{"formula": "PtNiGeSi", "sg": "Pmc2₁", "case": "+1% biaxial strain parallel to (001), zero out-of-plane strain", "xc": "DFT (PBEsol)", "computed band gap Eg [eV]": 0.00}
{"formula": "WMoS₃Se", "sg": "P3m1", "case": "biaxial ε∥ = -0.8%, (0001) plane", "xc": "DFT-LDA", "computed band gap Eg [eV]": 0.70}